{"formula": "Bi3O2SI3", "sg": "P4mm", "xc": "r2SCAN+rVV10", "vertical energy spacing from the valence band edge to the next band below [eV]": 0.56, "smallest vertical gap to the next band up among states near the conduction band edge [eV]": 0.81, "minimum VB1–VB2 splitting over states near the VBM [eV]": 0.11, "heavier-carrier mean m* [m_0]": 0.53}
{"formula": "InSn2I5", "sg": "I4/mcm, no. 140", "xc": "r2SCAN+rVV10", "vertical energy spacing from the valence band edge to the next band below [eV]": 0.25, "smallest vertical gap to the next band up among states near the conduction band edge [eV]": 0.61, "minimum VB1–VB2 splitting over states near the VBM [eV]": 0.10}